Computed values

Compound, Case, Method, Remark, ΔBE(Zr 3d5/2) vs. the substrate peak [eV], Initial-state contribution to the Zr 3d5/2 core-level shift relative to the substrate peak [eV], Relaxation contribution to the Zr 3d5/2 chemical shift with respect to the substrate peak [eV]
hydroxylated (-111) face of monoclinic-phase ZrO2 bearing 4.5 bridging OH groups per square nanometer, "surface Zr atom (bonded to 6 O; 1.4 Å below the adsorbate-free surface's top heavy atom) beside intact adsorbed EtCOOH, θ = 0.75 nm⁻²", r2SCAN ΔSCF on r2SCAN+rVV10 geometries, "its lab check passed, but had no case like this; at best metastable, as a reacted form is lower; a bond of the surface opens; less sure for a transition metal in a compound", 0.30, 0.20, 0.10